Simulation summary

| crystal | case | theory | remark | nuclear quadrupole coupling constant C_Q of ¹⁷O [MHz] | η_Q |
|---|---|---|---|---|---|
| amorphous Ga-Zn-O with Ga:Zn = 1:1 | O atom (bonded to 2 Ga and 1 Zn; 3.54 Å from the defect) at interstitial H (charge +1; as a hydroxyl; nearest metals Ga at 2.4 Å, Ga at 2.4 Å, Zn at 2.5 Å, Zn at 2.6 Å and Zn at 2.9 Å) | r2SCAN | such values missed their lab check; a learned potential made the glass; the sign means little, as η is near 1 | -4.70 | 0.94 |